Compound & Space group & Functional & Volume [Å³ per atom] \\
\hline
ordered Ga$_{0.75}$Al$_{0.25}$Sb$_{0.25}$As$_{0.75}$ & P3m1, trigonal & optB88-vdW & 25.5 \\